compound & symmetry & system & functional & remark & result & measured \\
\hline
monoclinic HfO$_2$ & P2$_1$/c, #14 & (010) slab, 5.2 Å film & PET-OMAD-S+D3(BJ) (machine-learned potential) & - & E$_{surf}$ 3.1 J/m^2 & - \\
Ga4AlAs5 & R3m & Ge substituting for Ga (site 3 of 4), 1 in 12 & DFT (PBEsol) & - & a 4.038 angstrom; average nearest-neighbor distance at the 4-coordinate dopant site 2.509 angstrom; ΔV$_{atom}$/V$_{atom}$ 0.906 % & - \\
HfCo$_2$Si$_2$ & I4/mmm, #139 & neutral $\mathrm{H_{i}}$ defect, 25-atom cell, from the pure elements & DFT (PBEsol) & - & energy of formation 0.5 eV & - \\
SiSn & F$\bar{4}$3m, #216 & - & DFT-LDA & - & mean atomic volume 26 Å^3/atom & - \\
HfBaN$_2$ & R3m, #160 & (11$\bar{2}$0) slab, 3.6 Å film & DFT (PBEsol) & - & ionisation energy 3.3 eV & - \\
TiCu & - & (001) film, about 12 Å thick & r2SCAN meta-GGA & - & density of states N(E) averaged over approximately E$_F$ ± 0.2 eV 1.024 states/eV per atom & - \\
NiFe$_3$B$_2$ & Fmm2, #42 & (110) slab, 3.5 Å film & DFT (PBE) & doubtful: it includes the strain energy of another functional's geometry & E$_{surf}$ 2.6 J/m^2 & - \\
PbSnBa$_2$O$_6$ & I4/m, #87 & (100) slab, 11.8 Å film & r2SCAN meta-GGA & - & calculated minimum direct energy gap 0.719 eV & - \\
CuMn & R$\bar{3}$m, #166 & (10$\bar{1}$0) slab, 4.9 Å film & DFT (PBEsol) & doubtful & work function Φ 4.7 eV & - \\
MoTe2 & P21/m & neutral He interstitial, 24-atom cell, from the pure elements & MACE-MPA-0 (machine-learned potential) & doubtful: it includes the strain energy of another functional's geometry & energy of formation 0.4 eV & - \\
Ag2BiO3 & Pc & neutral Ag vacancy (site 1 of 4), 24-atom cell, from the pure elements & DFT (PBEsol) & - & energy of formation 0.8 eV & - \\
CdI2-type GeI$_2$ & - & 2D sheet, 2 layers & rev-vdW-DF2 & - & cleavage energy 0.2 J/m^2 & - \\
HgZn$_3$Cd$_4$Se$_8$ & Cm, #8 & - & Stillinger-Weber (force field) & - & mean atomic volume 26 Å^3/atom & - \\
CdMgS$_2$ & P3m1, #156 & (11$\bar{2}$0) slab, 6.1 Å film & PBE0@PBE & - & calculated bandgap energy 4.3 eV & - \\
Ge4SSeTe2 & Pm & sheet, 2 layers & HSE06@PBE & doubtful & electron affinity χ 4.1 eV & - \\
GaSbTe$_3$ & R3m, #160 & $\mathrm{Pb_{Ga}}$ defect, 25% Pb & PBE+D3(BJ) & - & a 4.172 angstrom; unit-cell edge length c 29.16 angstrom; average nearest-neighbor distance at the 6-coordinate dopant site 3.087 angstrom; ΔV$_{atom}$/V$_{atom}$ 3.296 % & - \\
Ba2InBi & Amm2 & - & DFT (PBE) & - & polycrystalline transverse sound velocity 1.507 km s⁻¹; Debye temperature derived from elastic moduli 143.5 K & - \\
Al$_4$P$_2$AsSb & Cm, #8 & (010) slab, 4.1 Å film & HSE06 hybrid DFT & - & ionisation energy 6.1 eV & - \\
CrTiC$_2$ & R$\bar{3}$m, #166 & (11$\bar{2}$0) slab, 7.3 Å film & DFT (PBEsol) & doubtful & E$_{surf}$ 3.1 J/m^2 & - \\
HgTe & F-43m & (110) surface, 11.8 Å film & HSE06 hybrid DFT & - & calculated bandgap energy 0.9 eV & bulk HgTe (zincblende, F-43m): band gap = 0.0 eV (298 K, zero-gap, direct) \\
TiCoCuAl & P4mm & (110) surface, 6.0 Å film & DFT (PBEsol) & - & density of states N(E) averaged over approximately E$_F$ ± 0.2 eV 0.629 states/eV per atom & - \\
Hf$_2$CSi & Pmn2$_1$, #31 & (100) slab, 8.0 Å film & DFT (PBEsol) & - & mean nearest-neighbor separation 2.259 angstrom; vertical distance between the film's topmost and bottommost nuclei 7.354 angstrom; shortest interatomic distance 2.071 angstrom & - \\
InCu$_2$ScO$_4$ & P$\bar{3}$m1, #164 & (11$\bar{2}$0) slab, 4.8 Å film & DFT-LDA & - & electron affinity χ 4.1 eV & - \\
InMgMn$_6$C$_2$ & Fm$\bar{3}$m, #225 & - & PET-OMat-S (machine-learned potential) & - & formation energy -0.1 eV/atom & - \\
H$_4$SnN$_2$F$_2$ & C2/m, #12 & - & r2SCAN meta-GGA & - & calculated minimum direct energy gap 3.883 eV & - \\
hexagonal GeSb2Te4 & R-3m & (10-11) surface, 11.2 Å film & DFT (PBE) & - & mean nearest-neighbor separation 2.880 angstrom; vertical distance between the film's topmost and bottommost nuclei 11.56 angstrom; shortest interatomic distance 2.719 angstrom & - \\
TiO$_2$ & P6$_2$22, #180 & (10$\bar{1}$1) slab, 7.8 Å film & CHGNet 0.3.0 (machine-learned potential) & - & E$_{surf}$ 0.3 J/m^2 & TiO2 (rutile, P42/mnm): mean surface energy = 2.2 J/m² (surface enthalpy) \\
Hg$_2$Mg$_3$Li$_3$ & P$\bar{6}$m2, #187 & neutral $\mathrm{Li_{Mg}}$ defect, 24-atom cell, from the pure elements & MACE-MPA-0 (machine-learned potential) & - & energy of formation -0.2 eV & - \\
GaInSb$_2$ & Cm, #8 & - & PET-OMat-S (machine-learned potential) & - & Hill-averaged shear modulus G$_H$ 22.47 GPa; aggregate Young's modulus Y (VRH) 57.75 GPa; VRH Poisson's ratio 0.285; longitudinal wave velocity of the polycrystalline aggregate 3.330 km s⁻¹; polycrystalline transverse sound velocity 1.827 km s⁻¹; Debye temperature derived from elastic moduli 203.7 K & - \\
InGaSSe & R3m & sheet, 2 layers & rev-vdW-DF2 & doubtful & electron affinity χ 4.8 eV & - \\
GaIn$_3$Te$_4$ & P3m1, #156 & $\mathrm{Cd_{In}}$ defect (site 2 of 3), 8.33% Cd & DFT-LDA & doubtful & total spin magnetic moment of the cell 0.001 μB; largest local spin magnetic moment μ$_{spin}$ 0.000 μB & - \\
TiN & - & (001) slab, 6.4 Å film & SevenNet-l3i5 (machine-learned potential) & - & E$_{surf}$ 1.6 J/m^2 & - \\